Computed values

We ran DFT (PBEsol) on a Si4 Ti2 V3(010) slab (P2_1/c) (slab thickness = 12.8 Å) and found that its work function is 3.9 eV. We ran rev-vdW-DF2 on an Al1 Ru3 Sc2(100) slab (Cmmm) (slab thickness = 6.5 Å) and found that its work function is 4.6 eV. When a B1 H3 Na1(100) slab (P-1) (slab thickness = 14.3 Å) is calculated with TM (remark: doubtful: a missing or small moment may come from starting with too little spin, or none), the work function is 4.0 eV. When the (11-20) surface of Ru4Rh3Ni (P-6m2) (6.7 Å film) is calculated with DFT (r2SCAN), the work function is 4.4 eV.